Simulation summary

Formula	Symmetry	Method	Remark	Highest-frequency Γ mode without LO–TO splitting [cm-1]
ScRbO2	I-42d	GGA-PBEsol	without LO-TO splitting	728
CoTeS	P3m1	rVV10	without LO-TO splitting	285
Pt8Te	I4/mmm	GGA-PBEsol	without LO-TO splitting	160
V7Ge	I4/mmm	GGA-PBEsol	without LO-TO splitting	305
Mn2CrGeN	I4/mcm	r²SCAN	doubtful; without LO-TO splitting	589
ZrTiN	C2/m	PET-OMat-S (machine-learned potential)	without LO-TO splitting	548
Sc3Mn2PdGe3	Amm2	GGA-PBEsol	not the ground state; without LO-TO splitting	286
CaIrGaAl	C2/m	PET-OMAD-S (machine-learned potential)	without LO-TO splitting	323
Cu5Pd4	Immm	PET-MAD-S 1.6 (machine-learned potential)	without LO-TO splitting	236
GaAg2SrS4	I-42m	GGA-PBEsol	without LO-TO splitting	344
InPdPtSc	F-43m	GGA-PBEsol	without LO-TO splitting	219
MnW2Ti	F-43m	MACE-MPA-0 (machine-learned potential)	without LO-TO splitting	271
Mo6Ta2Ti	P-31m	EAM (force field)	without LO-TO splitting	273
In5As2Sb3	R-3m	MACE-MPA-0 (machine-learned potential)	without LO-TO splitting	109
MnFeCoPd	P4mm	GGA-PBEsol	without LO-TO splitting	288
SnIn2AgSr	I4mm	r²SCAN	without LO-TO splitting	170
TcAg2Br6	R-3	rVV10	without LO-TO splitting	210
Rh5Ti4Sc	P4/mmm	GGA-PBEsol	without LO-TO splitting	294
CuNi2Ru	P-6m2	GGA-PBEsol	without LO-TO splitting	289
Rh3Ru	I4/mmm	PET-OMat-S (machine-learned potential)	without LO-TO splitting	200
Sn7In2	P-31m	r²SCAN	without LO-TO splitting	92
Fe4Mn3	R3m	MACE-MPA-0 (machine-learned potential)	not the ground state; without LO-TO splitting	209
In2V4CN	P-3m1	GGA-PBEsol	without LO-TO splitting	702
Y3Cu2	Cmmm	GGA-PBEsol	without LO-TO splitting	184